Simulation summary

According to r²SCAN+rVV10, the etch step *YCl + HCl(g) → *YCl-Cl + H (on 1 O) (HCl splitting its H-Cl bond; once the site has reacted with 1 HCl) on pristine bixbyite Y2O3(111) (cell area 1.94 nm²) has a d(Y–Cl) of the new bond in the product of 2.75 angstrom. At the r²SCAN-D4/SMD//B3LYP-D4 level, the aqueous cleavage of the Sn-O bond of Sn(OH)3-OSn(OH)3 (a cluster model of SnO2) by HF2⁻ (2 further explicit waters, etchant at 1 mol/L, an alternative to the lowest path found, a path on which the metal first binds the new group) (remark: this method missed its lab check; the metal has fewer neighbors than in many solids, so may react far more easily than its film; the metal may hold too few waters; ωB97M-V's barriers on metals are below measured ones; forms with a further bridge, which can be much lower, were left out) shows a largest free energy barrier at 25 °C measured from the reactants or any preceding minimum of 56.9 kJ/mol. According to HSE06 on r²SCAN geometries, an O atom (neighbours In at 2.13 Å (which has 5 O), In at 2.20 Å (4 O), In at 2.23 Å (6 O), In at 2.36 Å (6 O); 3.44 Å from the defect) at an O vacancy holding one H (charge 0; as H on metal; the missing O was bonded to 4 In; nearest metals In at 1.9 Å, In at 2.0 Å, In at 2.5 Å, In at 2.9 Å and In at 4.1 Å) in amorphous multicomponent oxide with In, Ga and Zn cations in a mole ratio of 10:1:1 (remark: not checked against measurements; a learned potential made the glass; it may ionize in a larger cell; this form is never the stable one in HSE06) has an A_iso(¹⁷O) of -54.2 MHz, a smallest-magnitude principal component of the oxygen-17 hyperfine interaction of -45.2 MHz, a principal ¹⁷O HFCC (middle in magnitude) of -45.5 MHz and a ¹⁷O HFC tensor principal value of greatest magnitude of -71.8 MHz. At the r²SCAN+rVV10 level, EtSH adsorbed on bare 4H-SiC(11-20) (coverage 0.93 per nm², reacted: split into C2H5S (on Si) and H (on C), 1 S-H bond opened) (remark: this method missed its lab check; other products may be lower) shows an E_ads for reactive adsorption from the gas phase (negative if exothermic) of -3.20 eV. According to r²SCAN+rVV10, the etch step (*Ge)GeBr3 → *GeBr + GeBr2(g) (GeBr2 leaving; once the site has reacted with 2 HBr) on H-terminated Ge(100)-(2×1) (one H per dimer atom) (cell area 1.28 nm²) (remark: its k-points omit Γ, so the gap may be too wide; may include the relief of strain in an etched pit) has an E_HOMO of the reacted slab (E_vac = 0, any gas product removed) of -5.13 eV and a slab LUMO energy vs. vacuum after reaction, with any gas-phase product removed of -3.64 eV. According to CCSD(T)//ωB97X-D3(BJ), the gas-phase dissociative ionization e⁻ + TiH(NHMe)3 → Ti(NHMe)3⁺ + H + 2 e⁻ (remark: not checked against measurements) has an Eth (thermochemical, 0 K) of 8.66 eV. At the G0W0@ωB97X-D3(BJ)//ωB97X-D3(BJ) level, gaseous LaCl2Br (name: bromodichlorolanthanum) (remark: not checked against measurements) shows a binding energy of occupied level 7 counted down from the HOMO, degenerate levels counted once of 22.8 eV, a binding energy of occupied level 8 counted down from the HOMO, degenerate levels counted once of 23.3 eV, a binding energy of occupied level 9 counted down from the HOMO, degenerate levels counted once of 23.8 eV, a binding energy of occupied level 10 counted down from the HOMO, degenerate levels counted once of 27.6 eV and a binding energy of occupied level 11 counted down from the HOMO, degenerate levels counted once of 27.7 eV. According to r²SCAN+rVV10 on rescaled rev-vdW-DF2 geometries, interstitially dissolved F in the subsurface region of Ti5Si3(0001) terminated by Si and Ti (weakest-bound F at 4.2 atoms/nm² (2/cell), most stable site at 2.15–4.3 Å depth, others still adsorbed) (remark: the same calculation in rev-vdW-DF2 missed its lab check on pure metals; the slab may have a lower magnetic state) has an energy relative to adsorbed F of -0.02 eV. At the rev-vdW-DF2 level, the reaction Ru(C2H5)Cp(CO)2* → Ru(cyclo[CCHCHCHCH])(C2H5)(CO)2* + H* on Ru(10-15) precovered with 11.8 H per nm² (supercell area of 1.69 nm²) (remark: this method missed its lab check on clean surfaces' barriers; only an estimate, as no saddle converged) shows an activation energy from the adsorbed reactant of 0.60 eV and a transition-state energy referenced to the vapour-phase reactant of -1.45 eV. According to r²SCAN+rVV10, the reaction O-H* + SiH3Cl → O-SiH3* + HCl (first ligand exchange) on hydroxylated monoclinic HfO2(-111), with 2.3 terminal OH and 2.3 bridging OH per nm² (1.31 nm² cell) has an energy of the slab's highest occupied state with respect to vacuum prior to reaction of -7.02 eV and a position of the initial slab's lowest empty electronic state relative to E_vac of -2.18 eV. According to r²SCAN+rVV10, a shorted capacitor of polar (Pca21) ZrO2 (001) between Ti-ended TiN(111) electrodes (8 cation planes thick, rock-salt TiN strained to fit the film, abrupt single-domain model, polarization counted from cubic fluorite, with 1 O added for each outermost cation at its top interface, polarized toward the top interface) (remark: not checked against measurements) has a zero-field Pz of the mid-film structure (cubic fluorite reference) of 56.5 μC/cm2, an electric flux density D at mid-thickness of the film of 57.0 μC/cm2, a mid-film strain along the film normal, referenced to bulk with identical in-plane lattice constants of -0.5 % and a mean out-of-plane polar shift between the cation and anion sublattices in the bulk of 0.29 angstrom. At the HSE06 on r²SCAN geometries level, a Ga atom (bonded to 4 O; 3.44 Å from the defect) at interstitial H (charge -1; as a hydroxyl; nearest metals Ga at 2.6 Å, In at 2.7 Å, Ga at 2.8 Å, Ga at 3.1 Å and Ga at 3.2 Å) in amorphous In-Ga oxide (In:Ga = 1:5) (remark: such values missed their lab check; a learned potential made the glass; metals trap two of the electrons, and in HSE06 such forms are almost never as stable as charge +1; includes a lasting rearrangement of the glass; the sign means little, as η is near 1) shows a NQCC C_Q for Ga-71 of -12.5 MHz. At the r2SCAN level, interstitial oxygen near the interface between amorphous HfO2 and the underlying amorphous In3GaZn2O8 (located 4.3 Å from interface 2 within a-In3GaZn2O8, at q = +2 bonded to 1 In + 2 O, at q = -2 bonded to 3 In + 1 Zn) (remark: one site in one model; shallow levels aren't counted; includes a wider rearrangement of the stack) shows a q(EF = E_VBM), a-In3GaZn2O8 of 0.00 e and a stable charge state with the Fermi level at the conduction band minimum of a-In3GaZn2O8 of -2 e. According to r2SCAN, an O atom (bonded to 4 In; 1.98 Å from the defect) at interstitial H (charge +1; as a hydroxyl; nearest metals In at 2.7 Å, In at 2.7 Å, In at 2.8 Å, In at 2.9 Å and In at 3.0 Å) in amorphous oxide of In and Ga in the atomic ratio 3:1 (remark: such values missed their lab check; a learned potential made the glass; includes a lasting rearrangement of the glass) has a ¹⁷O quadrupolar coupling constant C_Q of -2.57 MHz and a quadrupole asymmetry parameter η of 0.54. According to rev-vdW-DF2, an ordered monolayer of the sulfonic acid C8H18O3S (R-SO3H → RSO3* + H*, R = octyl, H* on a surface anion) on pristine (110) surface of rutile GeO2 (packing density 2.8 molecules/nm², 1 per supercell) (remark: this kind of calculation missed its lab check; sensitive to the slab's thickness) has a molecular layer thickness, taken as the vertical distance from the uncoated surface's top atom to the layer's top atom, H not counted of 7.1 angstrom. According to r²SCAN+rVV10, a regular Si-O bond near the interface of amorphous Al2O3 on amorphous SiO2 (0.4 Å into the amorphous Al2O3 from interface 1, total charge 0, reaction: Si-O + H2 → Si-H + H-O) (remark: one path at one site in one model; not checked against measurements) has an initial-state energy relative to the isolated neutral site and gas-phase H2 of -0.05 eV and a final-state energy relative to the isolated neutral site and gas-phase H2 of 0.80 eV.